Calculated properties

Formula & Symmetry & System & Theory & Remark & Result \\
\hline
amorphous SiO$_2$ surface with an OH density of 4.1 nm⁻² & - & bis(cyclopentadienyl)ruthenium adsorbed on a full inhibitor layer of trimethoxy(propyl)silane (bound by Si(nPr)(OMe)3 + H* → SiC5H13O2* + CH4O; 2.8 per nm²), 1.45 nm² cell, gas at 10 Pa & transition-state theory on HSE06-D3(BJ)//r2SCAN+rVV10 & not checked against measurements; one patch of a glass that a learned potential made; the slab has a lower form; with estimated vibrations & log10(θ) at adsorption-desorption equilibrium for the intact molecule, 250 °C, reactions ignored -7.9 \\
amorphous 4:1:1 indium-gallium-zinc oxide & - & In atom (bonded to 6 O; 2.59 Å from the defect) at interstitial H (charge -1; as a hydroxyl; nearest metals In at 2.6 Å, In at 2.6 Å, Zn at 2.7 Å, In at 2.8 Å and In at 2.8 Å) & DFT-r2SCAN & such values missed their lab check, which had only other elements; a learned potential made the glass; metals trap two of the electrons, and in HSE06 such forms are almost never as stable as charge +1 & ¹¹⁵In quadrupole coupling C_Q (eQV_zz/h) 161 MHz; EFG tensor asymmetry 0.48 \\
the reaction Ti(CH3)2* + H* → Ti(CH3)* + CH4* on Si-terminated TiSi(210) (axes b < c < a) & - & - & optB88-vdW//rev-vdW-DF2 & this method puts whole depositions too far uphill & ΔE$_{rxn}$ (species adsorbed separately) 0.36 eV \\
isolated neutral Se–Nb atom pair & - & lowest electronic state found, head-on collision, by centre-of-mass energy & scalar-relativistic PBE0 & not checked against measurements & closest-approach distance at 1 eV 1.768 Å; closest-approach distance at 3 eV 1.713 Å; closest-approach distance at 10 eV 1.584 Å; closest-approach distance at 30 eV 1.391 Å; closest-approach distance at 100 eV 1.123 Å; closest-approach distance at 300 eV 0.867 Å \\
3-atom copper cluster on the (111) surface of copper & - & lowest heaped or upright form & r2SCAN+rVV10 & - & min. d(Cu–Cu), intracluster 2.31 Å; minimum distance to surface Cu atoms 2.39 Å; cluster charge by Bader (QTAIM) partitioning 0.07 e; total Hirshfeld spin moment of the cluster 0.0 Bohr magnetons; cluster/support interaction energy with the isolated cluster kept at its adsorbed geometry (positive for attraction) 5.12 eV \\
zirconium at the sigma-3 (110) CSL twist boundary of body-centred cubic Mo & - & one solute atom per 0.84 nm² & DFT-r2SCAN & not checked against measurements & FS segregation energy with the solute in its most stable site on either fracture surface, substitutional site in bulk Mo as zero (negative = bound) -1.04 eV \\
2H-aluminum nitride & - & arsenic dopant on a nitrogen site, charge +3, spin 1/2, about C1 symmetry, nucleus: Al with 4 N at 1.87 to 1.97 Å, 3.13 Å from the atom with the most spin & DD-PBE0 on HSE06 geometries & the isotropic part lacks core polarization & ²⁷Al isotropic hyperfine coupling constant 10.3 MHz; ²⁷Al anisotropic hyperfine constant b (A∥ = a + 2b) 1.21 MHz \\
beta-silicon nitride & - & antimony dopant on a silicon site, charge +1, no free-carrier scattering, 1e20 defects/cm³, averaged over directions & HSE06 (partly with r2SCAN force constants) + T-matrix and Boltzmann transport & the same calculation in r2SCAN missed its lab check on dopants that give free carriers; may not be converged in the phonon mesh; this method makes the pure crystal's conductivity far too high & LTC at 300 K with the defect modelled solely by its mass difference ΔM 84.4 W m⁻¹ K⁻¹ \\
bond scission of adsorbed CH$_2$NH$_2$ that gives CH$_2$NH* and H* on ruthenium (10$\bar{1}$1) & - & - & RPBE//rev-vdW-DF2 & - & E$_{TS}$ − E$_{IS}$, with the adsorbed reactant as initial state 0.95 eV \\
clean Si(111)-2×2 with adatoms & - & band of the Si-H stretch of SiH bonded to four Si (one mode per cell) at the reacting site after the step Si2H6(g) → Si2H5* + H* (at an adatom and the nearest rest atom (bare Si and bare Si)), 1.5 nm² cell & r2SCAN+rVV10 & the product may have lower forms & mean length of the bonds involved in the stretch 1.497 Å; longitudinal Cartesian force constant between the bonded atoms 15.9 eV/Å² \\
polar o-phase (Pca21) HfO$_2$ containing uncompensated O vacancies at a site concentration of 1.56% & - & stress-free, Hf32O63 cell & DFT-PBEsol & not checked against measurements & VRH bulk modulus 217 GPa; shear modulus (Voigt–Reuss–Hill average) 112 GPa \\
zinc-blende GaAs & F-43m & Cu on Ga's site, in its lowest form at each charge & DFT-r2SCAN & - & isotropic elastic dipole in charge state -2 with the Fermi level at the VBM (positive for lattice expansion) -1.9 eV \\